Computed values

With r2SCAN, we obtain for tantalum trialuminide (TaAl3) (space group I4/mmm, #139) (D022 structure, in shear on (110) along [1-11], other stresses relaxed) a linear-elastic shear modulus of 105 GPa.
Calculations on nickel monogermanide (NiGe) (space group Pnma, #62) (MnP-type structure, axes b < a < c, in shear on (010) along [001], other stresses relaxed) with r2SCAN yield a linear-elastic shear modulus of 82 GPa.
Calculations on indium(III) arsenide (InAs) (space group F-43m, #216) (in shear on (110) along [001], other stresses relaxed) with r2SCAN yield a linear-elastic shear modulus of 39 GPa.
With r2SCAN, we obtain for IrAl3 (space group P6_3/mmc, #194) (Na3As-type structure, in shear on (01-10) along [2-1-10], other stresses relaxed) a linear-elastic shear modulus of 38 GPa.